PBEsol gives xenotime YPO4 (I4_1/amd) an a of 6.883 angstrom, a c-axis length of 6.006 angstrom, a density of 4.292 g/cm³ and an average nearest-neighbor distance of 1.673 angstrom. Experiment gives it a = 6.89, c = 6.04 Å (xenotime) and a density of 4.25 g/cm³ (xenotime).